At the r2SCAN+rVV10 level, K2S3 in Cmc21, no. 36 shows a bulk modulus of 22 GPa.
At the DFT-r2SCAN level, Sc4ON3 in Cmmm shows a bulk modulus of 209 GPa.
According to DFT-r2SCAN, SnP4O12 in Pbcn, no. 60 has a bulk modulus of 22 GPa.
According to DFT-r2SCAN, SnSe2 in Fdd2, no. 43 has a bulk modulus of 11 GPa.